Computed values

Boltzmann equation in r2SCAN+U run on Ni1 O3 Ra1 in P63/mmc, temperature: 300 finished: average lattice thermal conductivity at 300 K from the Boltzmann transport equation with r2SCAN+U = 21.61 W/m-K